Computed values

alpha-GaN, B_Ga center, charge state 0, 1×10²⁰ defects per cm³ | HSE06 (partly with r2SCAN force constants) + T-matrix and Boltzmann transport (remark: the same calculation in r2SCAN missed its lab check; from a small supercell, whose images affect the defect strongly) | defect contribution to the mean phonon scattering rate at 1 THz: 0.046 ns⁻¹ | defect contribution to the mean phonon scattering rate at 1.5 THz: 0.23 ns⁻¹ | defect contribution to the mean phonon scattering rate at 2 THz: 0.70 ns⁻¹ | defect contribution to the mean phonon scattering rate at 3 THz: 3.4 ns⁻¹ | defect contribution to the mean phonon scattering rate at 4 THz: 11 ns⁻¹ | defect contribution to the mean phonon scattering rate at 6 THz: 52 ns⁻¹
an O vacancy holding two H in amorphous InGaZnO4 (cooled at 3 K/ps), Fermi level at the conduction band minimum, against ½O2 and ½H2 | HSE06 (remark: a learned potential made the glass; not checked against measurements) | formation energy standard deviation among defect sites, charge +2: 0.45 eV | formation energy standard deviation among defect sites, charge 0: 0.47 eV
glassy Si2N2O, reaction Si-N + H2O → Si-OH + H-N of one molecule with one Si-N bond, one typical bond, r = 1.75 Å, θ(Si–N–Si) = 109°/121° to it, nearest neighbors of attacked Si: 4 N, of leaving N: 3 Si | PBE0-D3(BJ) on r2SCAN+rVV10 geometries (remark: a learned potential made the glass; the attacked bond doesn't fully break) | calculated Γ-point band gap of the cell at the transition state: 5.73 eV | calculated zone-center band gap of the reacted supercell: 5.63 eV
zinc-blende SiGe, v_Si-v_Ge, an ordered alloy, charge -1, spin 1/2, about C1 symmetry, nucleus: Si with 4 Ge at 2.39 to 2.43 Å, 5.88 Å from the atom with the most spin | HSE06 (remark: the ground state is unsure; sensitive to the k-mesh) | Voronoi atomic spin population ρ: 0.052 electrons | atomic s spin population ρs (PAW sphere): 0.003 electrons | Np↑ − Np↓ in the atom's PAW sphere: 0.018 electrons | d-projected spin magnetization within the atom's PAW sphere: 0.001 electrons
gaseous SeBr, name: selenium monobromide | binary-encounter-Bethe (BEB) theory on Hartree-Fock orbitals with an ωB97M-V threshold (remark: not checked against measurements) | maximum total electron-impact ionization cross section: 8.09 Å² | energy of the electron-impact ionisation cross-section maximum: 59 eV
amorphous SiO2 with 4.1 OH per nm², reaction O-H* + Ru(PhEt)(Et-chd) → O-Ru(PhEt)(Et-chd·H)* (Ru(PhEt)(Et-chd) = (1-ethyl-1,4-cyclohexadiene)(ethylbenzene)ruthenium) at a full inhibitor layer of acetic acid (bound by AcOH + OH* → C2H3O2* + H2O; 3.4 per nm²), 1.45 nm² cell, gas at 10 Pa | transition-state theory on r2SCAN+rVV10 (remark: not checked against measurements; a spectator ligand has slipped on or left its metal; an unconfirmed saddle; one patch of a glass that a learned potential made; the product can fall back, so it assumes a further step that takes 1 s; the slab has a lower form; with estimated vibrations) | common logarithm of the net per-site reaction rate in s⁻¹ at 150 °C, competition from other reactions ignored: -30.1 | common logarithm of the net per-site reaction rate in s⁻¹ at 250 °C, competition from other reactions ignored: -27.5 | common logarithm of the net per-site reaction rate in s⁻¹ at 350 °C, competition from other reactions ignored: -25.8
gaseous InBr2⁺, cation of: indium dibromide | ωB97M-V//ωB97X-D3(BJ) | lowest-energy spin multiplicity: 1
the gas-phase dissociative electron attachment e⁻ + Mo(NtBu)(OH)2 → Mo(NtBu)(OH)⁻ + OH | PBE0-D3(BJ)//ωB97X-D3(BJ) (remark: not checked against measurements; a ground state's spin is unsure) | thermodynamic energy threshold E_thr at 0 K: 3.34 eV
(10-10) face of AlN whose topmost Al atoms each carry one NH2 and whose topmost N atoms each carry one H, band of the Mo-O stretch of O bonded to Mo (mixed with the twist of NH2 bonded to Al and Mo; bend of NH bonded to three Al; the lower in wavenumber of 2 such; one mode per cell) at the reacting site after the step N-H* + MoO2Cl2 → N-MoO2Cl* + HCl, supercell cross-section 0.9 nm² | rev-vdW-DF2 (remark: the product may have lower forms) | mean bond length ⟨r⟩ of the stretching bonds: 1.743 Å
periodic bulk crystal of LaF3 [P-3c1], etch reaction LaF3(s) + 2 HI(g) → LaFI2(g) + 2 HF(g) | RPBE//r2SCAN+rVV10 (remark: only r2SCAN+rVV10 has a lab check's verdict) | energy of the overall reaction per atom removed: 2.61 eV
MoOBr2/Mo(321) adsorption system | detailed balance with unit sticking on optB88-vdW//rev-vdW-DF2 (remark: the same calculation in rev-vdW-DF2 missed its lab check on binding energies; a pose with a barely broken bond is lower; some starts fell apart, so it may be short-lived) | log₁₀ of the desorption rate coefficient in s⁻¹ at 200 °C: -47.9 | log₁₀ of the desorption rate coefficient in s⁻¹ at 300 °C: -36.3 | log₁₀ of the desorption rate coefficient in s⁻¹ at 400 °C: -28.1
the gas-phase dissociative electron attachment e⁻ + WBr2 → WBr⁻ + Br | CCSD(T)//ωB97X-D3(BJ) (remark: not checked against measurements; includes a large, rough spin-orbit shift; a ground state's spin is unsure) | thermodynamic energy threshold E_thr at 0 K: 2.13 eV
NHNH/Ru(10-11) adsorption system | r2SCAN+rVV10//rev-vdW-DF2 (remark: the same calculation in rev-vdW-DF2 missed its lab check) | adsorption energy (negative values indicate binding): -3.68 eV | ΔE_form (ref. NH3(g) and H2(g)): -0.10 eV
monoclinic ZrO2(010) between TiN(001) electrodes with 5.5 more O per nm², Al on N's site (2.0 Å into the monoclinic ZrO2(010) from the electrode's outer plane; nearest its centre are Al at 0.0 Å, O at 1.8 Å and O at 1.8 Å) in a stack | PBEsol on r2SCAN geometries (remark: atoms' shifts narrowly missed their lab check; one small model of the interface; includes a wider rearrangement of the stack; atoms move off their sites) | Zr 3d ΔBE due to the defect (initial state, single atom, r = 2.9 Å from the defect centre): 0.37 eV | Ti 2p ΔBE due to the defect (initial state, single atom, r = 2.9 Å from the defect centre): -0.18 eV | Zr 3d ΔBE due to the defect (initial state, single atom, r = 3.0 Å from the defect centre): 0.11 eV | change in Ti 2p binding energy on introducing the defect (initial-state model, single-atom value, 3rd highest among 3 kinds of site 3.1 Å from the defect centre): -0.38 eV | initial-state Ti 2p core-electron binding energy shift (ΔCEBE) induced by the defect on one atom lying 3.1 Å from its centre, the 2nd of 3 classes at that radius from highest to lowest value: -0.21 eV | defect-induced Ti 2p XPS binding energy shift in the initial-state approximation for the one atom of the highest-valued of 3 types located 3.1 Å from the center of the defect: -0.07 eV
cubic Cu [Fm-3m], uniaxial tension along [111] superimposed on a constant hydrostatic pressure of 8 GPa, other stress components relaxed, stress and strain relative to the hydrostatic state | r2SCAN (remark: past the first instability in r2SCAN) | minimum eigenvalue of the acoustic tensor at 12.5% tensile strain: -4.0 GPa | minimum eigenvalue of the acoustic tensor at 20% tensile strain: -19.9 GPa
amorphous HfO2 with 6.7 OH per 100 Å² of surface, reaction OH* + CF3COOH → O2CCF3* + H2O, A = 1.19 nm², P = 10 Pa | transition-state theory on ωB97M-V//r2SCAN+rVV10 (remark: r2SCAN+rVV10 missed its lab check on sticking probabilities; an upper limit; no saddle was found; one patch of a glass that a learned potential made; with estimated vibrations) | log10 of the fraction of impinging molecules that react at 250 °C: 0.0
α-Al2O3 [R-3c], Li on Al's site, charge -2, no free-carrier scattering, averaged over directions | HSE06 (partly with r2SCAN force constants) + T-matrix and Boltzmann transport (remark: the same calculation in r2SCAN missed its lab check on dopants that give free carriers; the defect's scattering is probably a little low) | κph (T = 300 K, n_def = 1 × 10¹⁷ cm⁻³): 37.3 W/mK | κph (T = 300 K, n_def = 1 × 10¹⁸ cm⁻³): 37.3 W/mK | κph (T = 300 K, n_def = 1 × 10¹⁹ cm⁻³): 36.8 W/mK | lattice thermal conductivity (LTC) with 1 × 10^20 defects/cm^3 at T = 300 K: 33.4 W/mK | κL at 300 K with 1 × 10²¹ defects/cm³: 22.7 W/mK
4H-SiC, Ti_Si center, ground-state configuration in each charge state | DD-r2SCAN (remark: not checked against measurements) | V_rel (q = 0): 5.2 Å^3 | strain derivative of the formation energy in charge state 0 under tensile biaxial strain in the (001) plane: -171 meV/% | formation energy change per unit tensile strain under [100] uniaxial stress, defect charge 0: -68 meV/%
gas-phase dissociative ionization e⁻ + TiF4(NMe3) → TiF4⁺ + NMe3 + 2 e⁻ | PBE0-D3(BJ)//ωB97X-D3(BJ) (remark: not checked against measurements) | thermodynamic energy threshold E_thr at 0 K: 15.21 eV
[Ru(C3H2O4)2(H2O)2]⁻ in aqueous solution, octahedral, doublet, ligand bound by 4 carboxyl O; ligand, in any protonation state: malonate | ωB97M-V/SMD//B3LYP-D4 with no outer waters | minimum Wiberg bond order between Ru and a carboxyl O of the ligand: 0.43 | maximum bond order (Wiberg) between Ru and a coordinated carboxyl O: 0.47 | Wiberg bond index (WBI) of the Ru–water bond: 0.29
H–Si(100)(2×1) with one Si–H bond per dimer atom, surface Si atom (bonded to H and 2 Si, and to N of the adsorbate; 0.1 Å above the adsorbate-free surface's top heavy atom) beside reacted Co(CO)3(NO) (inserted into a surface Si-Si bond), at a coverage of 0.85/nm² | PBEsol ΔSCF on r2SCAN+rVV10 geometries (remark: its lab check passed, but had no case like this; other products may be lower) | Si 2p3/2 core-electron binding energy (CEBE) from the adsorbate-free substrate's vacuum level on a scale anchored to one measured line: 104.66 eV | Si 2p3/2 binding energy shift relative to the substrate peak: 0.67 eV
bare Pt(111), one impact of a neutral 6.8 eV Xe atom, incident at 45° from the normal, on a line that passes 1.59 Å from Pt at the top and 1.69 Å from Pt at the top, slab at 0 K, depths below the host's highest atom, negative above it | r2SCAN molecular dynamics (remark: one trajectory, not a mean) | depth of the incident particle at 1.3 fs: -4.24 Å | depth of the incident particle at 24 fs: -3.72 Å | depth of the incident particle at 44.4 fs: -3.26 Å | depth of the incident particle at 64.9 fs: -2.80 Å | depth of the incident particle at 85.8 fs: -2.35 Å | depth of the incident particle at 108.6 fs: -1.96 Å
tetragonal (P42/nmc) ZrO2 co-doped with Gd on 3.12% and Sc on 3.12% of the cation sites, with compensating vacancies on 1.56% of the O sites, fully relaxed, single Zr30GdScO63 SQS | PBEsol (remark: not checked against measurements) | minimum pseudocubic lattice parameter: 5.079 Å | second-longest pseudocubic lattice parameter: 5.079 Å | long-axis lattice parameter of the pseudocubic cell: 5.166 Å
Si2H6* → 2 SiH3* on Cl-precovered Rh(111) (6.0 Cl/nm²), cell cross-section 1.01 nm^2 | RPBE//rev-vdW-DF2 (remark: not checked against measurements; it may split as it lands; a bond is so stretched that an adsorbate may be little more than its pieces; an adsorbed state may be short-lived) | energy change of the surface reaction, each species adsorbed on its own: -2.25 eV
a 6-atom Co cluster on TiN(111), with a full layer of F in the places of the next N, lowest form found, unreacted with the surface | r2SCAN+rVV10 (remark: this method missed its lab check; a larger cell may hold a lower, longer shape; rests on an intact structure that is metastable against reacting with the surface; an idealized termination; the reference is hcp Co, though this method puts fcc lower) | ΔE per atom relative to bulk metal: 2.33 eV
isolated Ru adatom on clean β-Mo2N(001) | RPBE (remark: the same calculation in r2SCAN+rVV10 missed its lab check on metal adatoms) | ΔE_ads from the free atom (negative = exothermic): -4.504 eV
reaction HF + Si(OH)3(OAl(OH)2(H2O)) → Si(OH)4 + AlF(OH)2(H2O) in aqueous solution, 1 molar in pure water, molecules treated as undissociated, explicit solvent omitted | ωB97M-V/SMD//B3LYP-D4 (remark: checked against only a few measurements; the continuum hydrates HF too weakly) | Gibbs free energy of reaction at 25 °C: -40.3 kJ mol⁻¹ | electronic energy difference ΔEel (products minus reactants): -26.8 kJ mol⁻¹
NiAl(110) with 4.3 Cl per nm² on its terrace, etch step *AlCl2 + *Cl → AlCl3(g) (the Al is an adatom, and takes Cl from the terrace), 0.92 nm^2 surface supercell | r2SCAN+rVV10 | QTAIM charge of the reacting Ni atom in the transition state: -1.83 e | QTAIM charge of the reacting Al atom in the transition state: 2.13 e | QTAIM charge of the reacting Cl atom in the transition state: -0.81 e
Si-rich a-SiN:H with 13 at.% H (Si52N56H16 model), reaction Si-Si + HF → Si-F + H-Si of one molecule with one Si-Si bond, at one 2.34 Å bond picked as typical, with the attacked Si bonded to 3 N and 1 Si, and the leaving Si to 3 N and 1 Si at angles of 94°, 101° and 129° to the bond, in the product | r2SCAN+rVV10 (remark: the glass is a bond-switching model; other bonds change too) | Si–Si distance between the attacked center and the leaving atom: 2.92 Å | d(Si–F) between the attacked atom and the F from the molecule: 1.81 Å | distance of the transferred hydrogen atom from the molecule's fluorine atom: 2.37 Å | Si(leaving)–H(transferred) distance: 1.49 Å
β-Si3N4, O_i-H_i, ground-state configuration in each charge state | HSE06 (remark: not checked against measurements) | formation energy relative to the unstrained crystal at -1.5% hydrostatic volume strain, charge +1, Fermi energy at the valence band edge: 81 meV | formation energy relative to the unstrained crystal at +1.5% hydrostatic volume strain, charge +1, Fermi energy at the valence band edge: -81 meV | formation enthalpy change of the defect in charge state +1 with -2% equibiaxial strain in the (001) plane, Fermi energy at the valence-band edge: 227 meV | formation enthalpy change of the defect in charge state +1 with +2% equibiaxial strain in the (001) plane, Fermi energy at the valence-band edge: -215 meV | formation energy at -1% strain under [100] uniaxial stress relative to the unstrained crystal, charge state +1, energetically most favourable orientation, Fermi level at the valence band maximum: 11 meV | formation energy at +1% strain under [100] uniaxial stress relative to the unstrained crystal, charge state +1, energetically most favourable orientation, Fermi level at the valence band maximum: -67 meV
isolated neutral Na–Re diatomic system, pair energy minus the sum of the isolated-atom energies, lowest state found | scalar-relativistic Hartree-Fock (remark: not checked against measurements) | interatomic potential at 0.6 Å: 657.5 eV | interatomic potential at 0.7 Å: 379.1 eV | interatomic potential at 0.8 Å: 233.9 eV
isolated neutral S–Br diatomic system, pair energy minus the sum of the isolated-atom energies, lowest state found | scalar-relativistic CCSD(T) (remark: not checked against measurements) | interatomic potential at 0.9 Å: 159.6 eV | interatomic potential at 1 Å: 106.4 eV | interatomic potential at 1.1 Å: 69.65 eV | interatomic potential at 1.2 Å: 44.31 eV | interatomic potential at 1.3 Å: 27.25 eV | interatomic potential at 1.4 Å: 15.99 eV